Simulation summary

crystal & case & functional & remark & polar displacement in the film's middle as a share of the bulk's (along the bulk's direction) [%] & polar displacement of the cations relative to the anions in the film's middle (in-plane magnitude) [Å] & polar displacement of the cations relative to the anions in the film's middle (toward the positive face) [Å] \\
\hline
free-standing HfO$_2$ slab (parent phase: polar orthorhombic Pca21, orientation: (101), cation layers: 4) & polar axis [001], coverage of 3 H$_2$O per 36 Å² on each face, with 1 H⁺ per 36 Å² shifted from the positive face to the negative face & r2SCAN+rVV10 & not checked against measurements & 106 & 0.208 & 0.222 \\
free-standing ZrO$_2$ slab (parent phase: polar orthorhombic Pca21, orientation: (011), cation layers: 8) & P ∥ c, 2 H$_2$O(ads) per face, 38 Å² cell & r2SCAN+rVV10 & not checked against measurements; it may have no barrier to the lower form; only metastable & 64 & 0.192 & 0.069 \\
a free-standing (101) film of 6 cation layers cut from polar orthorhombic (Pca21) Hf0.5Zr0.5O2 & polar axis c, Hf and Zr in alternate planes, bare & r2SCAN+rVV10 & not checked against measurements & 46 & 0.142 & 0.049 \\